crystal	symmetry	case	theory	remark	result
AgCu$_3$P$_4$Sr$_2$	#115	neutral Cu-site vacancy (4-fold site), cell size N$_{atoms}$ = 30	HSE06 hybrid DFT	-	density of electronic states g(E) within roughly 0.4 eV on either side of the Fermi level 0.317 states/eV per atom
TiAu2	I4/mmm	Cd substituting for Au, 1 in 18	N12	-	density of electronic states g(E) within roughly 0.4 eV on either side of the Fermi level 0.909 states/eV per atom; spin polarization near E$_F$ 12.40 %; total magnetic moment per cell 2.728 Bohr magnetons; largest single-site spin moment (m$_{max}$) 0.281 Bohr magnetons
Mg3Y3PtCuZn	P3	neutral Mg interstitial, 27-atom cell	WC	-	density of electronic states g(E) within roughly 0.4 eV on either side of the Fermi level 0.684 states/eV per atom
Sc3TlB	R-3m	Se substituting for B, 1 in 7	rev-vdW-DF2	-	density of electronic states g(E) within roughly 0.4 eV on either side of the Fermi level 0.813 states/eV per atom
Pt2GeSi	Pmma	Ga substituting for Ge, 25% Ga	MS2	-	density of electronic states g(E) within roughly 0.4 eV on either side of the Fermi level 0.142 states/eV per atom
Hg2NbF6	P-31m	neutral Hg vacancy, 27-atom cell	HSE06 hybrid DFT	-	density of electronic states g(E) within roughly 0.4 eV on either side of the Fermi level 0.059 states/eV per atom
CuLa$_2$Si	#160	neutral Si interstitial, cell size N$_{atoms}$ = 32	DFT (PBEsol)	-	density of electronic states g(E) within roughly 0.4 eV on either side of the Fermi level 0.665 states/eV per atom
AgCu$_8$In$_3$	#156	Ge substituting for In (next to 3 Ag, 12 Cu and 1 In), site fraction 1/9	DFT (PBEsol)	-	density of electronic states g(E) within roughly 0.4 eV on either side of the Fermi level 0.311 states/eV per atom
Sr$_2$CuO$_3$ (distrontium cuprate)	#71	B substituting for Cu, site fraction 1/5	r2SCAN+SOC	doubtful: the average over energy may be far from the value at the Fermi level itself, and can even change the other way	density of electronic states g(E) within roughly 0.4 eV on either side of the Fermi level 0.108 states/eV per atom
Al$_2$Cu$_2$Ni	#160	-	DFT-LDA	-	density of electronic states g(E) within roughly 0.4 eV on either side of the Fermi level 0.494 states/eV per atom
AgCo$_6$Cu	#12	neutral Ag-site vacancy, cell size N$_{atoms}$ = 32	DFT (PBEsol)	-	density of electronic states g(E) within roughly 0.4 eV on either side of the Fermi level 1.190 states/eV per atom; spin polarization near E$_F$ -72.23 %; total magnetic moment per cell 40.86 Bohr magnetons; largest single-site spin moment (m$_{max}$) 1.784 Bohr magnetons
Ga$_5$RhSc	#123	neutral Rh-site vacancy, cell size N$_{atoms}$ = 28	OFR2	-	density of electronic states g(E) within roughly 0.4 eV on either side of the Fermi level 0.344 states/eV per atom
GaRu$_4$Sc$_5$	#123	neutral Sc-site vacancy (site 2 of 3), cell size N$_{atoms}$ = 40	OFR2	-	density of electronic states g(E) within roughly 0.4 eV on either side of the Fermi level 0.775 states/eV per atom
AlB2-type yttrium diboride	-	Se substituting for B, site fraction 1/36	MS1	-	density of electronic states g(E) within roughly 0.4 eV on either side of the Fermi level 0.292 states/eV per atom
Si$_8$TaTi$_4$V$_3$	#25	-	DFT (PBEsol)	-	density of electronic states g(E) within roughly 0.4 eV on either side of the Fermi level 0.625 states/eV per atom
Ag$_6$AlIn	#123	-	AM05	-	density of electronic states g(E) within roughly 0.4 eV on either side of the Fermi level 0.290 states/eV per atom